Calculated properties

With PBEsol on r2SCAN geometries, we obtain for Ir on Ta's site in amorphous TaC (mean over sites) (remark: not checked against measurements; a learned potential made the glass; some hops differ from the host atom's; some hops don't start from their lowest state; sites were chosen for an easy hop of the host's atom) a vacancy binding energy, Eb, with a neighbouring Ta vacancy (positive if attractive) of -0.16 eV and a vacancy-hop activation energy relative to Ta self-diffusion (migration barrier difference minus binding energy) of -0.61 eV.
Calculations on the nearest metal to an H on metal at interstitial H (charge -1) in amorphous In-Zn oxide (In:Zn = 1:3) with HSE06 ΔSCF on r2SCAN geometries (remark: not checked against measurements; a learned potential made the glass; without the cell's charged background, about 0.2 eV higher per unit of positive charge; some sites include a lasting rearrangement of the glass; most sites probably have a lower form) yield a Zn 2p binding energy minus its mean value in the defect-free film (averaged over 15 Zn sites) of 0.08 eV, a Zn 2p BE shift vs. the defect-free film's Zn mean (lowest of 15 Zn sites) of -0.30 eV, a maximum ΔEB(Zn 2p) over 15 Zn-occupied sites, referenced to the mean for Zn in the defect-free film of 0.33 eV, a mean core-level binding-energy shift ΔEB of Zn 2p (10 sites bonded to 3 O and 1 H, zero at the Zn average of the defect-free film) of 0.18 eV and a mean core-level binding-energy shift ΔEB of Zn 2p (4 sites bonded to 4 O and 1 H, zero at the Zn average of the defect-free film) of -0.08 eV.